Within DFT-r2SCAN, Cl substituting for Ru at the coincidence interface of RuAl(110) with Ta-terminated WC-type TaN(0001) (substituting for Ru 0.7 Å from the interface plane, one solute atom per 1.51 nm², matched at 6:10 surface cells, rotated by 24.7°, TaN strained by 1.6% and -0.5%) (remark: not checked against measurements; an idealized interface, with no sites tried inside the TaN) is found to have an energy change on moving the solute from a substitutional site in bulk RuAl to the segregation site of -0.46 eV.
the clean TiN(100) surface with an adsorbed Sb_4 cluster (unreacted with the surface) was studied in r²SCAN+rVV10 (remark: this method missed its lab check), where its energy of the heaped or upright form less the flat-lying form equals 0.75 eV.
Within PBE0-D3(BJ)//ωB97X-D3(BJ), the gas-phase dissociative electron attachment e⁻ + Mo(O)EtCl → Mo(O)Et⁻ + Cl (remark: not checked against measurements; a ground state's spin is unsure) is found to have a 0 K thermochemical threshold energy of 3.71 eV.
A Cl atom (in ClMoO2; bonded to Mo) of reacted MoO2Cl2 (split into ClMo (on Mo), 2 × O (on Mo) and Cl (on Mo)) on bare Mo(110) (coverage 0.89 per nm²) was studied in PBEsol ΔSCF on r²SCAN+rVV10 geometries (remark: not checked against measurements; other products may be lower; a charge-transfer final state, so the main line may lie higher), where its Cl 2p3/2 XPS chemical shift referenced to Cl bonded to Mo in the free MoO$_{2}$Cl$_{2}$ molecule after addition of the adsorbate-free surface's work function equals -3.99 eV.
Within DFT-HSE06, a complex of the hydrogen interstitial and the nitrogen interstitial in monoclinic hafnia (space group P2$_{1}$/c) (most favourable atomic arrangement for each defect charge) (remark: the pair may not be bound; not checked against measurements) is found to have an Ω$_{rel}$ for q = +3 with E$_{F}$ at the valence-band maximum of 7.9 Å3 and a relaxation volume in charge state +3 with the Fermi level at the conduction band minimum of 8.1 Å3.
Within PBEsol + Boltzmann transport with a constant relaxation time, LiIn (space group Fd-3m) (r2SCAN-relaxed structure) (remark: the same calculation in r2SCAN missed its lab check on Hall coefficients for a constant mean free path; the lattice has imaginary phonons at 295 K in one or more functionals; the mean Hall coefficient's sign depends on the scattering that is assumed) is found to have an initial slope dρ_H/dB of the ordinary Hall resistivity at 295 K (negative if electron-like) of 18.8 ×10⁻¹⁰ m³/C.
SiH$_{3}$OCH(CH$_{3}$)$_{2}$* → CH$_{3}$CH(CH$_{3}$)O* + SiH$_{3}$* on Si-terminated C54-TiSi$_{2}$(111) was studied in r²SCAN+rVV10//rev-vdW-DF2 (remark: the same calculation in rev-vdW-DF2 missed its lab check; a lower path, on which other bonds change too, may exist; the barrier may be too low, as DFT didn't follow the whole path; DFT didn't follow the whole path), where its reaction barrier measured from the adsorbed reactant equals 0.75 eV and its apparent activation energy relative to the gas-phase reactant equals 0.00 eV.
The reaction [C4H10O3P]* + Ru(tmm)(CO)3 → [C4H10O3P]Ru(tmm)(CO)2* + CO (Ru(tmm)(CO)3 = tricarbonyl(trimethylenemethane)ruthenium) at a full inhibitor layer of butylphosphonic acid (bound by BuPO3H2 + OH* → PC4H10O3* + H2O; 5.6 per nm²) on model native oxide of Cu: Cu$_{2}$O(100), bridging OH coverage 5.6 per nm² (10 Pa gas pressure, 1.43 nm² cell) was studied in transition-state theory on optB88-vdW//r²SCAN+rVV10 (remark: not checked against measurements; from a constrained structure, not a true saddle; with estimated vibrations), where its Arrhenius E$_{a}$ of the reaction from the adsorbed state at 250 °C equals 6.88 eV, its log10 of the forward rate constant from the adsorbed state (s⁻¹) at 250 °C equals -53.4 and its log10 of the reaction probability at 250 °C equals -67.3.
hexafluoroacetylacetone (enol) adsorbed on bare RuO2(110) (non-dissociative adsorption, θ = 0.85 nm⁻²) was studied in rev-vdW-DF2 (remark: the same calculation in r2SCAN+rVV10 missed its lab check; at best metastable, as a reacted form is lower in r2SCAN+rVV10), where its adsorption energy (negative if bound) equals -1.97 eV.
Os lattice-matched in-plane to an V(100) substrate (2-layer film) was studied in r²SCAN+rVV10 (remark: the slab's magnetism may be an artefact), where its workfunction equals 5.28 eV, its shortest bond from the contact layer to a substrate V atom equals 2.62 Å, its Bader atomic charge averaged over the first layer equals -0.63 e, its absolute value of the Hirshfeld-projected spin moment per atom, top layer equals 0.74 μ_B and its top-layer d-band centroid relative to the Fermi energy equals -1.47 eV.
substitutional Rh on the Cu site in amorphous Cu$_{50}$Zr$_{50}$ (mean of the per-site values) was studied in PBEsol on r²SCAN geometries (remark: the same calculation in r2SCAN missed its lab check; a learned potential made the glass; some hops end in hardly any well; sites were chosen for an easy hop of the host's atom), where its E$_{a}$(vacancy hop) − E$_{a}$(Cu self-hop), from barrier difference minus vacancy binding equals -0.10 eV.
Within DFT-r2SCAN, interstitial zirconium (Zr$_{i}$) diffusion in 4H-silicon carbide (space group P6$_{3}$mc) (path: the lowest for long-range travel within one plane, charge 0) (remark: a change of spin could lower the barrier; the supercell may bias an open shell's anisotropy; not checked against measurements) is found to have a rate of change of the diffusion barrier with equibiaxial tensile strain in the (001) plane of -89 meV/%, a lowest (signed) strain coefficient of the migration energy among orientations, under uniaxial tension along [100] of -62 meV/% and a largest (most positive) strain coefficient of the migration energy among orientations, under uniaxial tension along [100] of -22 meV/%.
Within CCSD(T)-corrected RPA+rSE//r²SCAN+rVV10, SiH$_{4}$ on a β-Si$_{3}$N$_{4}$(10-10) substrate with NH$_{2}$ and NH areal densities of 4.5 and 4.5 nm⁻², respectively (non-dissociative adsorption, θ = 0.76 nm⁻²) (remark: not checked against measurements) is found to have an adsorption energy (negative if bound) of -0.26 eV.
The reaction In(py)* + 3 F* → In vacancy + InF3(py)(g) (py = pyridine) at a top In atom (originally bonded to 3 O and 3 F) on fluorinated bixbyite In$_{2}$O$_{3}$(111) with 3.4 F/nm² (1.78 nm² surface cell) was studied in r²SCAN+rVV10 (remark: not checked against measurements; a state may be metastable), where its E$_{des}$ of the etch product equals 5.72 eV.
the reaction SiHN(C(CH3)(NCH(CH3)2))(CH(CH3)2)* → SiN(C(CH3)(NCH(CH3)2))(CH(CH3)2)* + H* on Ni-terminated δ-Ni2Si(100) (axes b < a < c) was studied in r²SCAN+rVV10//rev-vdW-DF2 (remark: not checked against measurements; the surface itself rearranges), where its ΔE$_{rxn}$ (species adsorbed separately) equals 0.17 eV.
the electron-induced loss of a singly charged sulfur cation from gas-phase MoOS$_{2}$ leaving neutral MoOS and 2 free electrons was studied in ωB97M-V//ωB97X-D3(BJ) (remark: not checked against measurements), where its 0 K thermochemical threshold energy equals 14.35 eV.